r²SCAN+rVV10 predicts that O₃ adsorbed on the clean NiO(100) surface (molecularly adsorbed at 0.73 per nm²) (remark: the gap nearly closes, so it's sensitive to the cell and method; no Hubbard U) has a shortest O(adsorbate)-Ni(surface) bond length of 1.94 angstrom and a largest change in O–O bond distance upon adsorption of 0.104 angstrom.